## Ga4Al2P3Sb3 (Pm, No. 6), Ga(Sb)^{0} defect (next to 1 Al and 3 Ga), periodic cell with 24 atoms
r2SCAN results
calculated highest occupied to lowest unoccupied eigenvalue gap: 0.000 eV

## TeSe2 (C2/m), sheet, 1 layer
LDA results
electron affinity χ: 4.2 eV